* triclinic Zr3TiTa6Si8 [P1, triclinic]: MACE-MPA-0 (machine-learned potential) volume 16.6 Å³/atom